DFT results

At the SevenNet-0 (machine-learned potential) level, Li$_2$Ba$_2$BiSb (Imma) shows a ΔH$_f$ of -0.94 eV per atom. At the r2SCAN level, Mn$_2$GeSe$_4$ (I$\bar{4}$2m) (remark: not the ground state) shows a ΔH$_f$ of -0.65 eV per atom. At the LDA level, LaYSc$_2$O$_8$ (Cm) (remark: doubtful: it includes the strain energy of another functional's geometry) shows a ΔH$_f$ of -3.21 eV per atom. At the r2SCAN level, TiSi3C4 (P3m1) shows a ΔH$_f$ of -0.31 eV per atom. At the SevenNet-0 (machine-learned potential) level, Ta$_2$Te$_3$ (C2/m) (remark: doubtful: it includes the strain energy of another functional's geometry) shows a ΔH$_f$ of -0.39 eV per atom. According to r2SCAN+rVV10, Ni$_3$V$_2$O$_8$ (Cmce) has a ΔH$_f$ of -2.01 eV per atom. According to rev-vdW-DF2, Zr4S3OH4Br4 (R3m) has a ΔH$_f$ of -1.51 eV per atom. According to PET-OMAD-S (machine-learned potential), stannite Ag$_2$CdGeSe$_4$ has a ΔH$_f$ of -0.26 eV per atom. At the PBEsol level, CaIrAl6 (P4/mmm) shows a ΔH$_f$ of -0.39 eV per atom. According to LDA, Ga2S2Te (Cc) (remark: doubtful: it includes the strain energy of another functional's geometry) has a ΔH$_f$ of -0.59 eV per atom. At the vdW-DF2 level, ZnMoO$_4$ (C2/c) (remark: doubtful: it includes the strain energy of another functional's geometry) shows a ΔH$_f$ of -2.05 eV per atom. When ZnMoO4 (P-1) is measured, the formation enthalpy is -1139.7 kJ/mol. At the HSE06+D3(BJ) level, a two-dimensional crystal of ZrMoSe$_4$ (Cm) (1 ML) (remark: doubtful: it includes the strain energy of another functional's geometry) shows a ΔH$_f$ of -0.83 eV per atom. At the MS0 level, Li$_2$SeI$_6$ (R$\bar{3}$) (remark: doubtful: it includes the strain energy of another functional's geometry) shows a ΔH$_f$ of -0.66 eV per atom. According to PET-OMat-S (machine-learned potential), RuZn6 (Fm-3m) has a ΔH$_f$ of -0.14 eV per atom. At the HSE06 level, BaCuO2 (P3121) (remark: doubtful: it includes the strain energy of another functional's geometry) shows a ΔH$_f$ of -1.48 eV per atom. According to WC, Pd$_2$AgAuSb$_8$ (I4/mmm) (remark: doubtful: it includes the strain energy of another functional's geometry) has a ΔH$_f$ of -0.10 eV per atom. According to PBEsol, Mn4PSbAs2 (Cm) has a ΔH$_f$ of -0.27 eV per atom. At the HSE06+D3(BJ) level, a two-dimensional crystal of ZrTaSn$_2$Se$_8$ (P2/m) (1 ML) (remark: doubtful: it includes the strain energy of another functional's geometry) shows a ΔH$_f$ of -0.62 eV per atom. According to r2SCAN+D3(BJ), Ga$_5$N$_3$As$_2$ (C2) (remark: doubtful: it includes the strain energy of another functional's geometry) has a ΔH$_f$ of -0.36 eV per atom. According to SOGGA11, RhMnNi$_2$Se$_8$ (C2/m) (remark: not the ground state; doubtful: it includes the strain energy of another functional's geometry) has a ΔH$_f$ of -0.23 eV per atom. According to r2SCAN, PdSnS (Pca21) has a ΔH$_f$ of -0.55 eV per atom. At the r2SCAN+D3(BJ) level, Sc$_2$SnN (R$\bar{3}$m) shows a ΔH$_f$ of -1.47 eV per atom. At the r2SCAN level, YPt$_2$Si (Pnma) shows a ΔH$_f$ of -1.25 eV per atom. According to PBEsol, Pd$_3$RhNi$_4$As$_2$P$_2$ (I4mm) has a ΔH$_f$ of -0.47 eV per atom.